DFT results

rev-vdW-DF2 run on SiCl₄ adsorbed on the bare (110) facet of Ta, coverage 0.81 per nm², reacted: split into SiCl (on Ta) and 3 × Cl (on Ta), 3 Si-Cl bonds opened (remark: the same calculation in r2SCAN+rVV10 missed its lab check; other products may be lower) finished: reactive adsorption energy E_ads vs. gas-phase adsorbate (more negative = stronger binding) = -6.53 eV
rev-vdW-DF2 run on CoCp2 adsorbed on bare Pt(111), coverage 0.94 per nm², reacted: split into CoC10H9 (on Pt) and H (on Pt), 1 C-H bond opened (remark: the same calculation in r2SCAN+rVV10 missed its lab check; other products may be lower) finished: reactive adsorption energy E_ads vs. gas-phase adsorbate (more negative = stronger binding) = -2.53 eV
r²SCAN+rVV10 run on MeCHO adsorbed on amorphous Si3N4 with 4.3 NH2 and 4.3 NH per nm², coverage 0.86 per nm², reacted: its O on 1 Si, 1 of its C on 1 N, inserted into a surface bond, and in the surface 1 Si-N bond opened (remark: not checked against measurements; one small patch, and a learned potential made the glass; the surface is metastable, as it has a lower form; other products may be lower) finished: reactive adsorption energy E_ads vs. gas-phase adsorbate (more negative = stronger binding) = -1.61 eV
rev-vdW-DF2 run on SiMeCl3 adsorbed on bare NiAl(110), coverage 1.08 per nm², reacted: split into SiCH3Cl2 (on Ni) and Cl (on Al and Ni), 1 Si-Cl bond opened (remark: the same calculation in r2SCAN+rVV10 missed its lab check; other products may be lower) finished: reactive adsorption energy E_ads vs. gas-phase adsorbate (more negative = stronger binding) = -1.31 eV
rev-vdW-DF2 run on SOCl₂ adsorbed on the bare (110) facet of W, coverage 0.88 per nm², reacted: split into S (on W), O (on W) and 2 × Cl (on W), 1 S-O and 2 S-Cl bonds opened (remark: the same calculation in r2SCAN+rVV10 missed its lab check) finished: reactive adsorption energy E_ads vs. gas-phase adsorbate (more negative = stronger binding) = -11.06 eV
r²SCAN+rVV10 run on SiMe2(NMe2)2 adsorbed on bare RuO2(110), coverage 0.85 per nm², reacted: split into SiC4H12N (on O) and C2H6N (on Ru), 1 Si-N bond opened (remark: this method missed its lab check; the slab's magnetism is unchecked; the slab's magnetism is probably much exaggerated; other products may be lower) finished: reactive adsorption energy E_ads vs. gas-phase adsorbate (more negative = stronger binding) = -3.51 eV
vdW-DF2 run on PH₃ on the bare (010) surface of orthorhombic NiSi (Pnma, b the shortest lattice parameter), coverage 0.89 per nm², reacted: split into PH2 (on Si) and H (on Si), 1 P-H bond opened (remark: not checked against measurements; the thin slab distorts; the surface is metastable, as it has a lower form; other products may be lower) finished: reactive adsorption energy E_ads vs. gas-phase adsorbate (more negative = stronger binding) = -1.07 eV
vdW-DF2 run on dicobalt hexacarbonyl tert-butylacetylene adsorbed on bare Rh(111), coverage 1.01 per nm², reacted: split into Co2C10H10O4 (on Rh) and 2 × CO (on Rh), 1 C-H and 2 Co-C bonds opened and 1 Co-H bond formed (remark: the same calculation in r2SCAN+rVV10 missed its lab check; other products may be lower) finished: reactive adsorption energy E_ads vs. gas-phase adsorbate (more negative = stronger binding) = -3.54 eV
rev-vdW-DF2//r²SCAN+rVV10 run on ZrCl₄ on a Si(100)-(2×1) slab whose dimer atoms each carry one F, coverage 0.85 per nm², reacted: split into ZrFCl3 (with F from the surface, on F) and Cl (on Si), 1 Zr-Cl bond opened (remark: not checked against measurements; other products may be lower) finished: reactive adsorption energy E_ads vs. gas-phase adsorbate (more negative = stronger binding) = -0.72 eV
vdW-DF2 run on RuCpEt(CO)2 adsorbed on bare Ru(0001), coverage 0.99 per nm², reacted: split into RuC8H10O (on Ru) and CO (on Ru), 1 Ru-C bond opened (remark: the same calculation in r2SCAN+rVV10 missed its lab check; other products may be lower) finished: reactive adsorption energy E_ads vs. gas-phase adsorbate (more negative = stronger binding) = -1.68 eV
ωB97M-V//r²SCAN+rVV10 run on adsorbed SiF₂ on amorphous SiO₂ at an OH coverage of 4.1 groups per nm², coverage 0.69 per nm², reacted: its Si on 1 O and 1 Si, inserted into a surface bond, and in the surface 1 Si-O bond opened (remark: the same calculation in r2SCAN+rVV10 missed its lab check; one small patch, and a learned potential made the glass; the surface is metastable, as it has a lower form; other products may be lower) finished: reactive adsorption energy E_ads vs. gas-phase adsorbate (more negative = stronger binding) = -1.42 eV
HSE06-D3//r²SCAN+rVV10 run on HfCl4 adsorbed on bare β-Ga2O3(010), coverage 0.73 per nm², reacted: split into HfCl3 (on Ga and O) and Cl (on Ga), 1 Hf-Cl bond opened (remark: not checked against measurements; the surface is metastable, as it has a lower form; other products may be lower) finished: reactive adsorption energy E_ads vs. gas-phase adsorbate (more negative = stronger binding) = -4.68 eV
rev-vdW-DF2 run on Cl2 adsorbed on bare Cu(111), coverage 1.14 per nm², reacted: split into 2 × Cl (on Cu), 1 Cl-Cl bond opened (remark: the same calculation in r2SCAN+rVV10 missed its lab check) finished: reactive adsorption energy E_ads vs. gas-phase adsorbate (more negative = stronger binding) = -3.96 eV
rev-vdW-DF2//r²SCAN+rVV10 run on SiH₄/AlN(101̄0), clean surface, coverage 1.08 per nm², reacted: split into SiH3 (on N) and H (on Al), 1 Si-H bond opened (remark: not checked against measurements; other products may be lower) finished: reactive adsorption energy E_ads vs. gas-phase adsorbate (more negative = stronger binding) = -2.37 eV
RPBE-D3//r²SCAN+rVV10 run on MoCl₅ adsorbed on the clean m-HfO₂(1̄11) surface, coverage 0.76 per nm², reacted: split into MoCl4 (on Hf and O) and Cl (on Hf), 1 Mo-Cl bond opened (remark: not checked against measurements; other products may be lower) finished: reactive adsorption energy E_ads vs. gas-phase adsorbate (more negative = stronger binding) = -3.86 eV
RPBE run on AsH₃/RuAl(110), clean surface, coverage 1.00 per nm², reacted: split into AsH (on Al and Ru) and 2 × H (on Ru), 2 As-H bonds opened (remark: the same calculation in r2SCAN+rVV10 missed its lab check; other products may be lower) finished: reactive adsorption energy E_ads vs. gas-phase adsorbate (more negative = stronger binding) = -2.60 eV
rev-vdW-DF2//r²SCAN+rVV10 run on H₂O₂/InP(110), clean surface, coverage 0.68 per nm², reacted: split into O (on P) and OH2 (on In), 1 O-O and 1 O-H bonds opened and 1 O-H bond formed (remark: the same calculation in r2SCAN+rVV10 missed its lab check; other products may be lower) finished: reactive adsorption energy E_ads vs. gas-phase adsorbate (more negative = stronger binding) = -4.05 eV
RPBE-D3//r²SCAN+rVV10 run on AlMe2Cl adsorbed on bare anatase TiO2(001), coverage 0.78 per nm², reacted: split into AlCH3Cl (on O and Ti) and CH3 (on Ti), 1 Al-C bond opened (remark: not checked against measurements; the real surface's reconstruction is left out; counts from the monomer, though the vapour can be largely dimers; other products may be lower) finished: reactive adsorption energy E_ads vs. gas-phase adsorbate (more negative = stronger binding) = -3.39 eV
r²SCAN+rVV10 run on Zr(NMe2)4 adsorbed on 4H-SiC(0001), with one OH on each top Si atom, coverage 1.02 per nm², reacted: ZrC8H26N4 (with H2 from the surface, on O) (remark: not checked against measurements; an idealized termination; other products may be lower) finished: reactive adsorption energy E_ads vs. gas-phase adsorbate (more negative = stronger binding) = -2.74 eV
rev-vdW-DF2//r²SCAN+rVV10 run on AlMe3 adsorbed on amorphous Al2O3 with 7.2 OH per nm², coverage 0.90 per nm², reacted: split into AlC2H6 (on O) and CH3 (on Al), 1 Al-C bond opened (remark: not checked against measurements; one small patch, and a learned potential made the glass; counts from the monomer, though the vapour can be largely dimers; the surface is metastable, as it has a lower form; other products may be lower) finished: reactive adsorption energy E_ads vs. gas-phase adsorbate (more negative = stronger binding) = -1.70 eV
HSE06-D3//r²SCAN+rVV10 run on XeF₂(ads) on surface-fluorinated wurtzite-structure ZnO(101̄0) with 11.9 F per 100 Å², coverage 0.75 per nm², reacted: split into XeF (on O) and F (on Zn), 1 Xe-F bond opened (remark: not checked against measurements; the surface is metastable, as it has a lower form; other products may be lower) finished: reactive adsorption energy E_ads vs. gas-phase adsorbate (more negative = stronger binding) = -0.99 eV
r²SCAN+rVV10 run on HI adsorbed on bare Ge(100), with buckled dimers (p(2×2)), coverage 0.78 per nm², reacted: split into I (on Ge) and H (on Ge), 1 I-H bond opened (remark: this method missed its lab check) finished: reactive adsorption energy E_ads vs. gas-phase adsorbate (more negative = stronger binding) = -2.29 eV
r²SCAN+rVV10 run on SnCl₄ adsorbed on the bare (111) facet of Ir, coverage 0.98 per nm², reacted: split into SnCl3 (on Ir) and Cl (on Ir), 1 Sn-Cl bond opened (remark: this method missed its lab check; other products may be lower) finished: reactive adsorption energy E_ads vs. gas-phase adsorbate (more negative = stronger binding) = -3.38 eV
HSE06-D3//r²SCAN+rVV10 run on hexafluoroacetylacetone (enol) adsorbed on hydroxylated bixbyite Y2O3(111), with 3.1 bridging OH per nm², coverage 0.52 per nm², reacted: split into C5HO2F6 (on Y) and H (on O), 1 O-H bond opened (remark: not checked against measurements; other products may be lower) finished: reactive adsorption energy E_ads vs. gas-phase adsorbate (more negative = stronger binding) = -3.10 eV